Simulation summary

At the PBEsol level, the (100) surface of Co2ZrSi2 in I4/mmm (5.6 Å film) shows a density of states within about 0.2 eV of the Fermi energy of 1.038 states/eV per atom.
According to optB86b-vdW, a film with its surfaces parallel to the (100) planes of NiGe (~8 Å thick) has a density of states within about 0.2 eV of the Fermi energy of 0.547 states/eV per atom.
According to PBEsol, Ge$_7$C in P3m1 has a density of states within about 0.2 eV of the Fermi energy of 0.144 states/eV per atom, a modulus of rigidity (Hill average) of 47.50 GPa, an aggregate Young's modulus Y (VRH) of 118.9 GPa, an elastic stiffness c11 of 138.9 GPa, an elastic stiffness c12 of 55.28 GPa and an elastic stiffness c13 of 34.02 GPa.
According to PBE, 1T-NiTe$_2$(11-20) surface (slab thickness = 5.8 Å) has a density of states within about 0.2 eV of the Fermi energy of 0.754 states/eV per atom.
At the PBE+rVV10L level, Ni$_2$AsBi(11-20) surface in P-6m2 (slab thickness = 3.8 Å) shows a density of states within about 0.2 eV of the Fermi energy of 0.585 states/eV per atom.
According to r2SCAN, CaGeSi in R3m has a density of states within about 0.2 eV of the Fermi energy of 0.155 states/eV per atom and a ⟨v$_F$⟩ of 4.173 10⁵ m/s.
According to r2SCAN, ZrVC$_2$ in R-3m has a density of states within about 0.2 eV of the Fermi energy of 0.417 states/eV per atom and a ⟨v$_F$⟩ of 4.293 10⁵ m/s.
According to PBEsol, Hf$_4$CN$_3$ in R-3m has a density of states within about 0.2 eV of the Fermi energy of 0.266 states/eV per atom.
At the WC level, Tl in P63/mmc shows a density of states within about 0.2 eV of the Fermi energy of 0.381 states/eV per atom and a ⟨v$_F$⟩ of 12.74 10⁵ m/s.
At the PBE level, the (001) surface of BaPtAs in P213 (10.2 Å film) shows a density of states within about 0.2 eV of the Fermi energy of 0.448 states/eV per atom.
According to rev-vdW-DF2, TiTaNbC$_3$(010) surface in Imm2 (slab thickness = 8.9 Å) has a density of states within about 0.2 eV of the Fermi energy of 0.278 states/eV per atom.
At the PBEsol level, the (010) surface of Zr3MoC4 in C2/m (4.9 Å film) shows a density of states within about 0.2 eV of the Fermi energy of 0.438 states/eV per atom.
At the r2SCAN+SOC level, ScAuGe(11-20) surface in P6$_3$mc (slab thickness = 4.3 Å) shows a density of states within about 0.2 eV of the Fermi energy of 0.412 states/eV per atom.
According to PBEsol, WC-type MoP(11-20) surface (slab thickness = 4.8 Å) (remark: doubtful) has a density of states within about 0.2 eV of the Fermi energy of 0.404 states/eV per atom.
At the PBE level, a 2D slab of VSe$_2$ in P-3m1 (4 layers thick) (remark: not the ground state) shows a density of states within about 0.2 eV of the Fermi energy of 0.511 states/eV per atom, a spin polarisation in the vicinity of the Fermi level of -4.64 % and a maximum site-projected spin moment of 0.814 μ_B.
According to r2SCAN, V$_2$RhCoGe$_2$(100) surface in Pmn2$_1$ (slab thickness = 5.6 Å) has a density of states within about 0.2 eV of the Fermi energy of 0.859 states/eV per atom.
At the PBE level, a sheet of ReWS4 in Pm (1 layer) shows a density of states within about 0.2 eV of the Fermi energy of 0.483 states/eV per atom.
According to WC, WC-type MoN(11-20) surface (slab thickness = 12.8 Å) has a density of states within about 0.2 eV of the Fermi energy of 0.575 states/eV per atom.
According to rev-vdW-DF2, CaF2-type CoSi$_2$ has a density of states within about 0.2 eV of the Fermi energy of 0.338 states/eV per atom and a ⟨v$_F$⟩ of 7.580 10⁵ m/s.
According to r2SCAN, ScTaFe$_2$(110) surface in Fm-3m (slab thickness = 6.4 Å) (remark: doubtful) has a density of states within about 0.2 eV of the Fermi energy of 1.154 states/eV per atom.
At the SCAN level, the (10-11) surface of hcp Cu in P63/mmc (9.8 Å film) shows a density of states within about 0.2 eV of the Fermi energy of 0.338 states/eV per atom.
At the PBEsol level, Fe$_2$Si(001) surface in I4/mmm (slab thickness = 4.4 Å) shows a density of states within about 0.2 eV of the Fermi energy of 1.100 states/eV per atom, a spin polarisation in the vicinity of the Fermi level of -46.70 % and a maximum site-projected spin moment of 2.023 μ_B.
According to PBEsol, ordered Ge$_{0.5}$SiSn$_{0.5}$C(100) surface in I-4m2 (slab thickness = 6.9 Å) has a density of states within about 0.2 eV of the Fermi energy of 0.225 states/eV per atom.
At the LDA level, beta-Sn in I41/amd shows a density of states within about 0.2 eV of the Fermi energy of 0.483 states/eV per atom and a ⟨v$_F$⟩ of 12.50 10⁵ m/s.
At the vdW-DF-cx level, CoCu(100) surface in C2/m (slab thickness = 4.0 Å) shows a density of states within about 0.2 eV of the Fermi energy of 0.906 states/eV per atom, a spin polarisation in the vicinity of the Fermi level of -64.13 % and a maximum site-projected spin moment of 1.668 μ_B.
According to PBE, CoFe(11-20) surface in P-6m2 (slab thickness = 4.8 Å) has a density of states within about 0.2 eV of the Fermi energy of 1.109 states/eV per atom and a spin polarisation in the vicinity of the Fermi level of -66.25 %.
According to PBEsol, BaFe$_2$PAs in I4mm has a density of states within about 0.2 eV of the Fermi energy of 0.569 states/eV per atom.
According to PBE, HfTaO$_4$ in R-3m has a density of states within about 0.2 eV of the Fermi energy of 0.881 states/eV per atom.
At the WC level, AuCuSn$_2$ in P-3m1 shows a density of states within about 0.2 eV of the Fermi energy of 0.347 states/eV per atom and a ⟨v$_F$⟩ of 10.83 10⁵ m/s.
At the RPBE level, WSnO$_4$ in Cmmm shows a density of states within about 0.2 eV of the Fermi energy of 0.416 states/eV per atom.
At the r2SCAN level, Cu$_2$As(100) surface in P4/nmm (slab thickness = 7.5 Å) shows a density of states within about 0.2 eV of the Fermi energy of 0.510 states/eV per atom.
At the PBE level, MgAg$_2$(001) surface in Cmcm (slab thickness = 7.1 Å) shows a density of states within about 0.2 eV of the Fermi energy of 0.354 states/eV per atom.